DFT results

Q: What does LAK ΔSCF on r2SCAN geometries give for a W atom (bonded to 1 Si at 2.36 Å and 10 W at 2.66 to 3.26 Å; in the electrode's outer plane) in a stack of a-SiO2 between two W(110) contacts (1.8 extra O/nm²) (remark: atoms' shifts narrowly missed their lab check; one small model of the interface; the stack has a lower, rebuilt form)?
A: The W 4f7/2 core-level binding energy referenced to E_F and calibrated against one experimental peak is 30.66 eV and the W 4f CLS vs. mean BE inside the electrode is -0.51 eV.

Q: What does r2SCAN-D4//ωB97X-D3(BJ) give for the gas-phase EI fragmentation pathway TiCl3(OAc) + e⁻ → [TiCl3]⁺ + OAc + 2e⁻ (remark: not checked against measurements)?
A: The thermodynamic threshold (T = 0 K) is 12.72 eV.

Q: What does HSE06 give for AsGaIn≡As• near Al2O3 on As-terminated In0.5Ga0.5As(001) (interface 2: In0.5Ga0.5As(001)/Al2O3, lower In0.5Ga0.5As face, As termination, 1.3 Å into In0.5Ga0.5As) (remark: one site in one model; one charge is only metastable; this method failed its lab check on Si and SiC)?
A: The 0/-1 trap level above the In0.5Ga0.5As valence band edge is -0.17 eV, the (0/-1) charge transition level below the CBM of In0.5Ga0.5As is 0.69 eV, the E_t − E_v (0/-1), a-Al2O3 is 3.41 eV and the depth of the (0/-1) defect level below the conduction band edge of amorphous Al2O3 is 2.03 eV.

Q: What does r²SCAN give for the Sn_{Hf}-F_{O} complex in m-hafnium oxide (+1 charge state, on the oxygen site with 3 hafnium neighbors between 2.04 and 2.14 Å) (remark: such values missed their lab check)?
A: The initial-state ΔE_B(O 1s) w.r.t. perfect crystal (one atom at r = 3.2 Å from defect center, higher-valued of 2 site types at this r) is 0.48 eV, the average change in oxygen 1s binding energy from its perfect-crystal value for 2 atoms 3.6 Å from the defect center (initial-state approximation) is 0.23 eV, the initial-state O 1s core-level binding energy shift relative to the pristine crystal for an atom 3.7 Å from the defect center is 0.21 eV, the initial-state O 1s core-level binding energy shift relative to the pristine crystal for an atom 3.8 Å from the defect center is 0.24 eV, the initial-state O 1s core-level binding energy shift relative to the pristine crystal for an atom 4.1 Å from the defect center is 0.37 eV and the initial-state O 1s core-level binding energy shift relative to the pristine crystal for an atom 4.8 Å from the defect center is 0.39 eV.